Formula  Space group  System  Functional  Remark  Result
monoclinic potassium ditungstate (K2W2O7)  P2_1/c, no. 14  (010) surface plane, film thickness 13.7 Å  BEEF-vdW  doubtful: it includes the strain energy of another functional's geometry  surface energy 0.29 J/m^2
TaCoNi2  -  (100) thin film, thickness ~7 Å, Mn replacing the outermost Co atoms  GGA-PBEsol  -  E_vac − E_F 4.53 eV
monoclinic Ca4Al3GaO10  Cm, no. 8  -  GGA-PBEsol  -  formation enthalpy -2.99 eV per atom
monoclinic Hf2TiNi2  C2/m, no. 12  aluminum substituting for nickel, 1 of 14 replaced  HSE  -  electronic DOS in a window of about ±0.4 eV centered on the Fermi energy 0.760 states/eV per atom
rhombohedral Sc4PdNi2Zn  R-3m, no. 166  titanium substituting for scandium (next to 4 Ni, 1 Pd and 3 Zn), 1 of 16 replaced  GGA-PBEsol  -  substitution energy E_sub 0.39 eV
PbF3  Fm-3m  (001) surface, 18.0 Å film  HSE  -  valence band maximum below the vacuum level 9.22 eV
monoclinic MgZn2Te3  Cc, no. 9  (010) surface plane, film thickness 6.6 Å  GGA-PBEsol  -  surface energy 0.37 J/m^2
W3MoS4Se2Te2  P3m1  Cl substituting for S (site 4 of 4), 1 in 16  r2SCAN0  doubtful  total magnetic moment per cell 0.500 μB; maximum atom-resolved spin moment 0.207 μB
orthorhombic Ga3NP2  Imm2, no. 44  -  GGA-PBEsol  -  formation enthalpy -0.34 eV per atom
NpRh2Ge2  I4/mmm  (100) surface, 4.0 Å film  r2SCAN+SOC  -  E_vac − E_F 4.24 eV
tetragonal TmPd2Si2  I4/mmm, no. 139  -  r²SCAN  -  magnetic moment per atom 0.31 μB per atom
monoclinic Rb4In4PoTe3  Cm, no. 8  -  r²SCAN  -  energy relative to the composition-weighted average of RbInPo and RbInTe in their Cmcm forms 1.344 meV/atom
BaIr2Sn2  -  (010) thin film, slab thickness of about 12 Å, indexed in the ordered cell, Sn atoms nearest the surface replaced with Pb  SOGGA  -  calculated band gap E_g 0.00 eV
Ta2NbWS8  Pmm2  As substituting for S (site 4 of 4), 1 in 32  optB88-vdW  -  electronic DOS in a window of about ±0.4 eV centered on the Fermi energy 0.566 states/eV per atom
hexagonal Zr6GeSb2  P-62m, no. 189  (10-10) surface plane, film thickness 19.5 Å  BEEF-vdW  -  E_vac − E_F 3.92 eV
monoclinic Cs2WO2F4  C2/m, no. 12  (010) surface plane, film thickness 6.1 Å  r2SCAN+rVV10  -  electron affinity 2.39 eV
tetragonal RhPt2Zn4  I4/mmm, no. 139  -  PET-OMAD-S (machine-learned potential)  doubtful: it relaxed to a cell whose proportions differ from the given one's by over 8%  incompressibility 155 GPa
tetragonal CaLa2Zn  P4/mmm, no. 123  neutral zinc vacancy, 32 atoms per supercell  HSE03  -  electronic DOS in a window of about ±0.4 eV centered on the Fermi energy 0.949 states/eV per atom
orthorhombic lanthanum titanium trioxide  -  manganese substituting for titanium, 1 of 8 replaced  r²SCAN  -  spin polarization near the Fermi level -28.24 %; total magnetic moment per cell 2.983 μB; maximum atom-resolved spin moment 4.216 μB
Ru3Ga2Al  Cmmm  (010) surface, 19.0 Å film  LDA  -  calculated band gap E_g 0.00 eV
tetragonal PtAu5Ag4  P4/mmm, no. 123  (101) surface plane, film thickness 11.3 Å  HSE  doubtful: it includes the strain energy of another functional's geometry  surface energy 1.03 J/m^2
orthorhombic TaPt2  Pnma, no. 62  -  GGA-PBEsol  -  formation enthalpy -0.74 eV per atom
tetragonal BaTiPN  P4/nmm, no. 129  -  r²SCAN  -  unit-cell parameter a 4.238 Å; unit-cell edge length c 9.041 Å; D_calc 4.709 g/cm³; mean nearest-neighbour distance 2.417 Å; average distance from N to the nearest atom 2.176 Å; average distance from P to the nearest atom 2.318 Å
tetragonal Ta8Rh  I4/mmm, no. 139  (110) surface plane, film thickness 13.6 Å  EV93  -  calculated band gap E_g 0.00 eV